Simulation summary

HSE06 predicts that Ir incorporated on the Nb sublattice (site 1 of 3) in niobium silicide Nb5Si3 (space group Fmmm) (substituted fraction x = 1/20) has an electronic DOS in a window of about ±0.4 eV centered on the Fermi energy of 0.354 states/eV per atom.
PBEsol gives a neutral Sr vacancy in Sr-Mg-Ga compound SrMg4Ga2 (space group Cmmm) (42-atom simulation cell) an electronic DOS in a window of about ±0.4 eV centered on the Fermi energy of 0.458 states/eV per atom.
r2SCAN predicts that the Rh-Cu compound Rh3Cu (space group I4/mmm) has an electronic DOS in a window of about ±0.4 eV centered on the Fermi energy of 1.145 states/eV per atom.
PBEsol gives HfPd6Al (space group P4/mmm) an electronic DOS in a window of about ±0.4 eV centered on the Fermi energy of 0.467 states/eV per atom.
r2SCAN gives Si incorporated on the Ga sublattice in Ba-Pd-Ga compound BaPd3Ga2 (space group P6/mmm) (substituted fraction x = 1/12) an electronic DOS in a window of about ±0.4 eV centered on the Fermi energy of 0.351 states/eV per atom.
r2SCAN+rVV10 gives H incorporated on the O sublattice (site 2 of 4) in ordered Sr0.5Ca0.5RuO3 (space group Amm2) (substituted fraction x = 1/18) an electronic DOS in a window of about ±0.4 eV centered on the Fermi energy of 0.647 states/eV per atom.
MS-B86bl gives Zn incorporated on the Pd sublattice in Rh-Pd compound Rh7Pd (space group Fm-3m) (substituted fraction x = 1/4) an electronic DOS in a window of about ±0.4 eV centered on the Fermi energy of 1.383 states/eV per atom.
HSE12s predicts that Cd incorporated on the Ta sublattice (6-fold site) in tantalum boride Ta3B2 (space group P4/mbm) (substituted fraction x = 1/24) has an electronic DOS in a window of about ±0.4 eV centered on the Fermi energy of 0.253 states/eV per atom.
PBEsol gives Ge substituting for Al in La4AlSn3 (space group Pmm2) (1 in 4) an electronic DOS in a window of about ±0.4 eV centered on the Fermi energy of 0.852 states/eV per atom.
r2SCAN predicts that the zirconium titanium tantalum nitride ZrTi2TaN4 (space group P2/m) has an electronic DOS in a window of about ±0.4 eV centered on the Fermi energy of 0.401 states/eV per atom.
r2SCAN predicts that a neutral Zn-on-Ga antisite defect in Sc-Rh-Zn-Ga compound Sc4RhZnGa2 (space group R-3m) (32-atom simulation cell) has an electronic DOS in a window of about ±0.4 eV centered on the Fermi energy of 0.495 states/eV per atom.
PBEsol+SOC predicts that Mn incorporated on the Ni sublattice in copper nickel iridium sulfide CuNiIrS4 (space group Imma) (substituted fraction x = 1/4) has an electronic DOS in a window of about ±0.4 eV centered on the Fermi energy of 0.475 states/eV per atom, a total spin moment per cell of 2.66 μ_B, a largest local magnetic moment (spin contribution) of 2.617 μ_B and a max. abs. orbital moment on a single atom of 0.013 μ_B.
PBEsol predicts that BaMg6Ga4 (space group P-6m2) has an electronic DOS in a window of about ±0.4 eV centered on the Fermi energy of 0.329 states/eV per atom.
PBEsol predicts that the francium copper fluoride Fr2CuF6 (space group Fm-3m) (remark: doubtful: the cells may differ in a second way, such as a distortion that only some of them made, so their differences needn't come from the stated change) has an electronic DOS in a window of about ±0.4 eV centered on the Fermi energy of 0.341 states/eV per atom.
r2SCAN+SOC gives O incorporated on the N sublattice (site 2 of 3) in niobium molybdenum nitride Nb2MoN3 (space group P-6m2) (substituted fraction x = 1/24) an electronic DOS in a window of about ±0.4 eV centered on the Fermi energy of 0.434 states/eV per atom.
PBEsol predicts that Pb incorporated on the Fe sublattice in L12 FePd3 (space group Pm-3m) (substituted fraction x = 1/8) has an electronic DOS in a window of about ±0.4 eV centered on the Fermi energy of 0.976 states/eV per atom, a spin polarisation of the electronic states near the Fermi level of -44.49 % and a largest local magnetic moment (spin contribution) of 3.318 μ_B.
PBEsol predicts that Fe incorporated on the Rh sublattice (next to 12 Rh) in Ta-Rh compound TaRh7 (space group Fm-3m) (substituted fraction x = 1/28) has an electronic DOS in a window of about ±0.4 eV centered on the Fermi energy of 1.013 states/eV per atom, a spin polarisation of the electronic states near the Fermi level of 0.09 % and a largest local magnetic moment (spin contribution) of 2.735 μ_B.
rMS-RPBEl gives the titanium tungsten aluminum carbide Ti2W2AlC3 (space group P63mc) an electronic DOS in a window of about ±0.4 eV centered on the Fermi energy of 0.282 states/eV per atom.
r2SCAN+SOC gives the Ca-Pt-Zn compound Ca2Pt3Zn (space group R-3m) an electronic DOS in a window of about ±0.4 eV centered on the Fermi energy of 0.355 states/eV per atom.
v2-sregTM predicts that a neutral C vacancy (site 1 of 2) in vanadium carbide V4C3 (space group Cmmm) (28-atom simulation cell) has an electronic DOS in a window of about ±0.4 eV centered on the Fermi energy of 0.655 states/eV per atom.
HSE06 gives MgYIr4 (space group F-43m) an electronic DOS in a window of about ±0.4 eV centered on the Fermi energy of 0.603 states/eV per atom.
AM05 predicts that the Ti-Pd-Au compound Ti6PdAu (space group Pm-3) has an electronic DOS in a window of about ±0.4 eV centered on the Fermi energy of 1.258 states/eV per atom.
HISS predicts that Be incorporated on the Mn sublattice in Mn-Al compound MnAl (space group Pm-3m) (6.25% Be-doped) has an electronic DOS in a window of about ±0.4 eV centered on the Fermi energy of 0.273 states/eV per atom, a spin polarisation of the electronic states near the Fermi level of -45.89 %, a total spin moment per cell of 55.02 μ_B and a largest local magnetic moment (spin contribution) of 4.088 μ_B.
BEEF-vdW gives ordered Zr0.5Ti0.5TaN2 (space group Pmm2) an electronic DOS in a window of about ±0.4 eV centered on the Fermi energy of 0.379 states/eV per atom.
PBEsol gives a neutral Pt vacancy in Ti-Pt-Au compound TiPtAu (space group I4mm) (27-atom simulation cell) (remark: doubtful: the average over energy may be far from the value at the Fermi level itself, and can even change the other way) an electronic DOS in a window of about ±0.4 eV centered on the Fermi energy of 0.492 states/eV per atom.
r2SCAN predicts that ordered Hf2.5Ti0.5MoC2N2 (space group C2) (remark: doubtful: the cells may differ in a second way, such as a distortion that only some of them made, so their differences needn't come from the stated change) has an electronic DOS in a window of about ±0.4 eV centered on the Fermi energy of 0.291 states/eV per atom.
PBEsol predicts that the Cd-La-Pd compound CdLaPd (space group P-62m) has an electronic DOS in a window of about ±0.4 eV centered on the Fermi energy of 0.680 states/eV per atom.
r2SCAN gives N incorporated on the O sublattice (6-fold site) in barium lead tantalum oxide BaPbTa2O6 (space group Cmmm) (substituted fraction x = 1/18) an electronic DOS in a window of about ±0.4 eV centered on the Fermi energy of 0.290 states/eV per atom.
HSEsol predicts that V5Si3 (space group I4/mcm) has an electronic DOS in a window of about ±0.4 eV centered on the Fermi energy of 0.478 states/eV per atom.
HISS gives As substituting for Se (next to 3 Ta) in TaMoS3Se (space group P3m1) (1 in 6) an electronic DOS in a window of about ±0.4 eV centered on the Fermi energy of 0.279 states/eV per atom.
rev-vdW-DF2 predicts that Nb substituting for Ti in 1T-TiTe2 (space group P-3m1) (1 in 9) has an electronic DOS in a window of about ±0.4 eV centered on the Fermi energy of 0.573 states/eV per atom.
BEEF-vdW gives the Pd-In compound Pd2In3 (space group P-3m1) an electronic DOS in a window of about ±0.4 eV centered on the Fermi energy of 0.282 states/eV per atom.